Computed values

Al2PSb (R3m), at 4 GPa / GGA-PBEsol / lowest optical phonon at the zone centre (negative if imaginary): 59.98 cm⁻¹
Co₂NiSn₆ (P-3m1) / LDA / lowest optical phonon at the zone centre (negative if imaginary): 67.30 cm⁻¹
K2Cd3Ga3 (R3m) / PET-MAD-S 1.6 (machine-learned potential) / lowest optical phonon at the zone centre (negative if imaginary): 19.45 cm⁻¹
2H-TaS₂ (P6₃/mmc), 3 GPa / optB88-vdW / lowest optical phonon at the zone centre (negative if imaginary): 25.87 cm⁻¹
Cs2SnGeCl6 (P4/m) / MACE-MPA-0 (machine-learned potential) / lowest optical phonon at the zone centre (negative if imaginary): -163.3 cm⁻¹
ordered GaAs₀.₅Sb₀.₅ (P3m1) / GGA-PBEsol / lowest optical phonon at the zone centre (negative if imaginary): 40.76 cm⁻¹
zincblende AlAs (F-43m), +1.5% [001] uniaxial strain / PBE+D3(BJ) / lowest optical phonon at the zone centre (negative if imaginary): 356.3 cm⁻¹ / mean electronic relative permittivity: 9.363; vs observed: unstrained AlAs (F-43m): electronic permittivity 8.16 (300 K)
Li2NiO2 (Immm) / r²SCAN / lowest optical phonon at the zone centre (negative if imaginary): 281.9 cm⁻¹